DFT results

Within r2SCAN, C_O-Cu_i in monoclinic HfO2 [P21/c] (O site (4 × Hf, 2.14–2.25 Å), q = -1) (remark: such values missed their lab check) is found to have an O 1s binding energy shift from the defect-free crystal in the initial-state approximation, for one atom 2.4 Å from the defect centre (lower value of 2 site types at this distance) of -0.22 eV, an O 1s BE shift vs. defect-free bulk in the initial-state approximation (single atom 2.4 Å from the defect centre, higher-valued of 2 environments at this distance) of 0.32 eV, an O 1s binding energy shift from the defect-free crystal in the initial-state approximation, for one atom 2.6 Å from the defect centre (lower value of 2 site types at this distance) of -0.48 eV, an O 1s BE shift vs. defect-free bulk in the initial-state approximation (single atom 2.6 Å from the defect centre, higher-valued of 2 environments at this distance) of -0.21 eV, an initial-state O 1s core-level shift ΔEB with respect to the perfect crystal for the atom at 2.8 Å from the defect centre of 0.57 eV and an initial-state O 1s core-level shift ΔEB with respect to the perfect crystal for the atom at 2.9 Å from the defect centre of -0.13 eV.
Al_Zr-W_Hf in HfZrO4 [Pc] (defect with net charge +1 in the polar orthorhombic polymorph, (001) planes occupied alternately by hafnium and zirconium) was studied in r2SCAN (remark: such values missed their lab check), where its O 1s BE shift vs. defect-free bulk in the initial-state approximation (single atom 3.9 Å from the defect centre, higher-valued of 2 environments at this distance) equals 0.65 eV.
Hf_La-O_i in hexagonal La2O3 (charge q = +1, host site O (CN 6, d(O–La) = 2.73 Å)) was studied in r2SCAN (remark: such values missed their lab check), where its initial-state O 1s core-level shift ΔEB with respect to the perfect crystal for the atom at 3.1 Å from the defect centre equals 0.34 eV, its initial-state O 1s core-level shift ΔEB with respect to the perfect crystal for the atom at 3.5 Å from the defect centre equals 0.06 eV, its initial-state O 1s core-level shift ΔEB with respect to the perfect crystal for the atom at 3.6 Å from the defect centre equals -0.06 eV, its initial-state O 1s core-level shift ΔEB with respect to the perfect crystal for the atom at 3.8 Å from the defect centre equals 0.12 eV and its initial-state O 1s core-level shift ΔEB with respect to the perfect crystal for the atom at 3.9 Å from the defect centre equals 0.12 eV.